{"compound": "scandium aluminum gallium nitride (Sc₃AlGa₂N₆)", "space_group": "C2/m", "method": "PET-OMAD-S (machine-learned potential)", "shear modulus (Hill average) [GPa]": 117.0, "Young's modulus (Hill average) [GPa]": 299.4, "highest zone-centre vibration of the computed cell [cm⁻¹]": 649.1, "energy of mixing from ScGaN2 and ScAlN2 in the R-3m structure [meV/atom]": 2.692, "Poisson's ratio (Hill average)": 0.279, "longitudinal speed of sound in a polycrystal [km/s]": 8.503}
{"compound": "aluminium sulphide (Al₂S₃)", "space_group": "R3̄c", "method": "MACE-MPA-0 (machine-learned potential)", "shear modulus (Hill average) [GPa]": 48.42, "Young's modulus (Hill average) [GPa]": 125.0, "elastic constant C11 [GPa]": 173.1, "elastic constant C12 [GPa]": 73.83, "elastic constant C13 [GPa]": 57.27, "elastic constant C33 [GPa]": 172.8}
{"compound": "CsRb2Ga9", "space_group": "I-4m2", "method": "PET-OMat-S (machine-learned potential)", "shear modulus (Hill average) [GPa]": 20.14, "Young's modulus (Hill average) [GPa]": 49.02, "elastic constant C11 [GPa]": 60.60, "elastic constant C12 [GPa]": 6.75, "elastic constant C13 [GPa]": 16.26, "elastic constant C33 [GPa]": 60.54}
{"compound": "MnFePdSi", "space_group": "F-43m", "method": "MACE-MPA-0 (machine-learned potential)", "shear modulus (Hill average) [GPa]": 48.86, "Young's modulus (Hill average) [GPa]": 132.7, "elastic constant C11 [GPa]": 189.4, "elastic constant C12 [GPa]": 138.7, "elastic constant C44 [GPa]": 75.62, "Poisson's ratio (Hill average)": 0.358}